HSE06 run on NbTa2Si3C6 (P3m1, #156) finished: calculated band gap = 0.00 eV
r2SCAN run on AlScYN3 (P3m1, #156), -0.8% strain applied along the [1-100] axis (remark: without LO-TO splitting) finished: highest optical phonon frequency at Γ = 684 cm-1
PET-OMAD-S (machine-learned potential) run on AuCs4Br3 (Cmmm, #65) finished: bulk modulus B0 = 12 GPa
PBEsol run on Sc5In3N8 (Immm) finished: formation enthalpy = -1.18 eV atom⁻¹
PBEsol run on Zn4SnSe5 (Imm2, #44) finished: reciprocal of the direction-averaged inverse hole effective mass = 1.129 m0
B3LYP run on Si3GeSn2 (I-4m2, #119), +3% equibiaxial strain in (001) finished: calculated band gap = 0.69 eV
PBEsol run on Nb6RuIr (Pm-3) finished: formation enthalpy = -0.33 eV atom⁻¹
r2SCAN+D3(BJ)-ATM run on CsIBr6 (R-3m, #166) (remark: without LO-TO splitting) finished: highest optical phonon frequency at Γ = 190 cm-1